[r2SCAN] BiAgTi4 (Cmmm, orthorhombic): ΔEf = -0.09 eV/atom
[r2SCAN+rVV10] ScTlLiCl5 (C2/c, monoclinic): ΔEf = -2.08 eV/atom